Calculated properties

compound  symmetry  case  method  remark  result
Na3Fr2Br5  C2/m  neutral O at an interstitial site, periodic cell with 30 atoms  HISS  -  calculated gap between filled and empty levels 3.403 eV; net spin moment of the cell 2 μB; largest spin moment on one atom 1.619 μB
cotunnite-type CaF2  -  Gd replacing Ca, substitution level 1/8  hybrid DFT (HSE06)  -  calculated gap between filled and empty levels 0.101 eV; net spin moment of the cell 6 μB; largest spin moment on one atom 6.336 μB
In6NAs5  Cm  -  DFT (LDA)  -  calculated gap between filled and empty levels 0.016 eV
Ga2Mg2S2Se3  -  Cl replacing S in a sheet, x_Cl = 12.5%  hybrid DFT (HSE06)  -  calculated gap between filled and empty levels 0.000 eV
Sn2As2Se5  P-3m1  Bi substituting for Se (next to 3 As), 1 in 20  r2SCAN+rVV10  -  calculated gap between filled and empty levels 0.000 eV
AlCoMn2  F-43m  -  DFT (PBEsol)  doubtful  calculated gap between filled and empty levels 0.000 eV
Cd2RaP2  P-3m1  Ge replacing P, substitution level 1/12  DD-PBE0  -  calculated gap between filled and empty levels 0.000 eV
AlB3P4  R3m  Sb replacing P (site 3 of 4), substitution level 1/16  mBEEF  -  calculated gap between filled and empty levels 0.000 eV
Sn2Pb5Se6Te  P1  neutral vacant Se site (site 6 of 6), periodic cell with 28 atoms  hybrid DFT (HSE06)  -  calculated gap between filled and empty levels 0.114 eV
rocksalt PbSe  -  Si replacing Pb, substitution level 1/16  DFT (PBEsol)  -  calculated gap between filled and empty levels 0.031 eV
AlWO4  C2/m  P replacing O (site 1 of 3), x_P = 12.5%  DD-RSH-CAM  -  calculated gap between filled and empty levels 1.457 eV; net spin moment of the cell 1 μB; largest spin moment on one atom 0.223 μB
8H-SiC  P63mc  Pd substituting for Si (site 1 of 4), 12.5% Pd  TPSS  -  calculated gap between filled and empty levels 0.000 eV
ZnHg2Cd2Se5  I-4m2  S replacing Se (next to 2 Cd and 2 Zn), x_S = 10%  vdW-DF-cx  -  calculated gap between filled and empty levels 0.046 eV
SnAg2BeSe4  I-42m  -  vdW-DF3-opt2  -  calculated gap between filled and empty levels 0.000 eV
Sn3Ge2Si2  P1  -  hybrid DFT (HSE06)  -  calculated gap between filled and empty levels 0.120 eV
TaTe4  C2/c  Zn replacing Ta, substitution level 1/6  hybrid DFT (HSE06)  -  calculated gap between filled and empty levels 0.000 eV